CrO2 (I4/m) by PBE → theoretical density 3.94 g/cm3, ΔE vs. competing phases 51 meV atom⁻¹, energy of cohesion 5.31 eV/atom, DOS at EF 0.33 per eV per atom [experiment: CrO2 (P42/mnm): density 4.9 g/cm³, cohesive energy 5.16 eV per atom]
NaVO3 (Cm), non-spin-polarized by r2SCAN → E_form -2.47 eV/atom [experiment: NaVO3 (C2/c): formation enthalpy -274.04 kcal/mol (298 K)]
CsPt3Pb (Pmmn) by r2SCAN → volume per atom 27.6 Å3/atom
LiCu2VSe4 (Pma2) by r²SCAN+rVV10 → theoretical density 4.68 g/cm3, ΔE vs. competing phases 46 meV atom⁻¹, energy of cohesion 3.90 eV/atom